amorphous SiO2 surface with an OH density of 4.1 nm⁻², reaction [C5H13O2Si]* + Ru(chd)(CO)3 → [C5H13O2Si]Ru(chd)(CO)2* + CO (Ru(chd)(CO)3 = tricarbonyl(1,3-cyclohexadiene)ruthenium) at a full inhibitor layer of trimethoxy(propyl)silane (bound by Si(nPr)(OMe)3 + H* → SiC5H13O2* + CH4O; 2.8 per nm²), supercell area 1.45 nm², p_gas = 10 Pa
functional: transition-state theory on rev-vdW-DF2//r2SCAN+rVV10
remark: not checked against measurements; one patch of a glass that a learned potential made; the slab has a lower form; with estimated vibrations
Ea,des of the gaseous product at 250 °C (Arrhenius): 0.07 eV
log10 of the desorption rate constant of the gaseous product in s⁻¹ at 250 °C: 11.4